{"compound": "Si on Ga's site with added H near the interface of Al2O3 on GaN(0001)", "system": "0.9 Å deep in GaN, interface 1, Ga-face (0001) GaN/Al2O3", "method": "HISS", "remark": "one site in one model; not checked against measurements", "binding energy (positive if bound) relative to a free H atom (Fermi level at the CBM of GaN) [eV]": 2.36}
{"compound": "defect complex of C_O and H near the interface of amorphous HfO2 on amorphous InGaZnO4", "system": "distance from interface 1 into the amorphous InGaZnO4: 6.7 Å", "method": "HISS", "remark": "one site in one model; a nearby site is lower; a lower state of another sort isn't counted; includes a wider rearrangement of the stack; the passivant doesn't stay bonded at the defect; an unsure charge correction; its depth differs with its charge; not checked against measurements", "binding energy (positive if bound) relative to a free H atom (charge +3 before and after) [eV]": 4.76}
{"compound": "Sn on Ga's site with added H near the interface of amorphous Al2O3 on β-Ga2O3(-201)", "system": "0.5 Å from interface 1 on the β-Ga2O3 side", "method": "HISS", "remark": "one site in one model; includes a wider rearrangement of the stack; not checked against measurements", "binding energy (positive if bound) relative to a free H atom (charge 0 before and after) [eV]": 3.48, "binding energy (positive if bound) relative to a free H atom (Fermi level at the CBM of β-Ga2O3) [eV]": 3.21}
{"compound": "C on Ga's site with added H near the interface of Si3N4 on the polar faces of GaN", "system": "5.7 Å deep in GaN, interface 1, Ga-face (0001) GaN/Si3N4", "method": "HISS", "remark": "one site in one model; not checked against measurements", "binding energy (positive if bound) relative to a free H atom (charge 0 before and after) [eV]": 3.58, "binding energy (positive if bound) relative to a free H atom (Fermi level at the CBM of GaN) [eV]": 3.58}
{"compound": "dangling bond on nitrogen bridging two silicon atoms, with hydrogen introduced, near the interface of a Si3N4 film on (001)-oriented Si", "system": "Si side of interface 1, d = 0.6 Å", "method": "HISS", "remark": "one site in one model; a lower structure may be missing; the same calculation in HSE06 missed its lab check", "binding energy (positive if bound) relative to a free H atom (charge 0 before and after) [eV]": 4.30, "binding energy (positive if bound) relative to a free H atom (Fermi level at the VBM of Si) [eV]": 4.30, "binding energy (positive if bound) relative to a free H atom (Fermi level at mid-gap of Si) [eV]": 3.98, "binding energy (positive if bound) relative to a free H atom (Fermi level at the CBM of Si) [eV]": 3.27}
{"compound": "an Al vacancy with added H near the interface of amorphous Al2O3 on amorphous InGaZnO4", "system": "1.8 Å into the amorphous Al2O3 from interface 1", "method": "HISS", "remark": "one site in one model; includes a wider rearrangement of the stack; not checked against measurements", "binding energy (positive if bound) relative to a free H atom (charge -2 before and after) [eV]": 5.58, "binding energy (positive if bound) relative to a free H atom (Fermi level at the CBM of amorphous InGaZnO4) [eV]": 3.56}
{"compound": "O dangling bond (backed by one Si) with added H near the interface of amorphous SiO2 on monolayer MoS2", "system": "distance from interface 1 into the amorphous SiO2: 0.5 Å", "method": "r2SCAN+rVV10", "remark": "one site in one model; a lower structure may be missing; the same calculation in HSE06 missed its lab check", "binding energy (positive if bound) relative to a free H atom (Fermi level at mid-gap of monolayer MoS2) [eV]": 4.65, "binding energy (positive if bound) relative to a free H atom (Fermi level at the CBM of monolayer MoS2) [eV]": 3.79}
{"compound": "N on Si's site with added H near the interface of SiO2 on Si(001) (model 3)", "system": "0.8 Å into the amorphous SiO2 from interface 1", "method": "DFT-r2SCAN", "remark": "one site in one model; includes a wider rearrangement of the stack; its rebonding leaves an atom further out short of a bond; not checked against measurements", "binding energy (positive if bound) relative to a free H atom (charge 0 before and after) [eV]": 3.15, "binding energy (positive if bound) relative to a free H atom (charge -1 before and after) [eV]": 2.80, "binding energy (positive if bound) relative to a free H atom (Fermi level at the VBM of Si) [eV]": 3.02, "binding energy (positive if bound) relative to a free H atom (Fermi level at mid-gap of Si) [eV]": 3.15, "binding energy (positive if bound) relative to a free H atom (Fermi level at the CBM of Si) [eV]": 3.03}